First-principles data

formula; case; functional; shortest N-Cu bond length between adsorbate and surface [angstrom]
HCN on an otherwise clean Cu(111) surface; molecular adsorbate, areal density 1.14 nm⁻²; RPBE; 2.01